Simulation summary

Compound, Space group, System, Theory, Remark, Relative enthalpy ΔH (vs. zincblende) [meV/atom]
SnGe, "P63mc, hexagonal", under 4.5 GPa, AM05, doubtful: it includes the strain energy of another functional's geometry, 15.88
wurtzite SiGe, -, under 4 GPa, Tersoff (force field), -, 0.000